MS-PBEl predicts that ZrCd2Sb in I-4m2 has a density of states N(E) averaged over approximately EF ± 0.2 eV of 0.477 states/eV per atom and a mean Fermi velocity ⟨vF⟩ of 4.583 10⁵ m/s.

GGA-PBEsol predicts that HfZr2N (hafnium zirconium nitride) in Immm (biaxially strained by +1.5% in the (001) plane, cell otherwise fixed) has a density of states N(E) averaged over approximately EF ± 0.2 eV of 0.577 states/eV per atom, a mean Fermi velocity ⟨vF⟩ of 3.636 10⁵ m/s, an energy relative to the unstrained structure of 8.829 meV per atom and a mean in-plane stress σ∥ (positive = tensile) of 5.376 GPa.

HSE gives LaAuZnSb2 (lanthanum gold zinc antimonide) in P3m1 (cell parameters taken from LaAuZnAs2) a density of states N(E) averaged over approximately EF ± 0.2 eV of 0.056 states/eV per atom.

r²SCAN gives Ti2ZrSe5Te in P3m1 (under biaxial strain of +3% in the (0001) plane) (remark: doubtful: the average over energy may be far from the value at the Fermi level itself, and can even change the other way) a density of states N(E) averaged over approximately EF ± 0.2 eV of 0.224 states/eV per atom.

GAM gives BaCuPb2 intermetallic in Cmcm (cell parameters taken from BaCuSn2) a density of states N(E) averaged over approximately EF ± 0.2 eV of 0.512 states/eV per atom.

rev-vdW-DF2 gives AsSb in C2/m a density of states N(E) averaged over approximately EF ± 0.2 eV of 0.077 states/eV per atom.

HSEsol gives CaRu2BPb2 in P4/mmm (cell parameters taken from CaRu2BGe2) a density of states N(E) averaged over approximately EF ± 0.2 eV of 0.265 states/eV per atom.

GGA-PBEsol gives Ta7Ir in Im-3m a density of states N(E) averaged over approximately EF ± 0.2 eV of 0.890 states/eV per atom, an arithmetic mean of the Voigt and Reuss shear moduli of 59.09 GPa, a Hill-averaged Young's modulus of 163.2 GPa, an elastic constant C11 of 328.5 GPa, an elastic constant C12 of 179.0 GPa and an elastic constant C44 of 50.45 GPa.

r²SCAN predicts that Y2Pt4ZnIn3 intermetallic in P-4m2 has a density of states N(E) averaged over approximately EF ± 0.2 eV of 0.409 states/eV per atom.

optB88-vdW predicts that Pt2AgAuGa4 intermetallic in Pm (under biaxial strain of +2% in the (010) plane) has a density of states N(E) averaged over approximately EF ± 0.2 eV of 0.250 states/eV per atom.

GGA-PBEsol gives LiNiC2O6 in R-3 a density of states N(E) averaged over approximately EF ± 0.2 eV of 0.479 states/eV per atom, a spin polarisation near the Fermi level of 100 % and a largest single-site spin moment (m_max) of 0.850 Bohr magnetons.

r2SCAN-L gives delta-Al3Ni2 in P-3m1 a density of states N(E) averaged over approximately EF ± 0.2 eV of 0.252 states/eV per atom.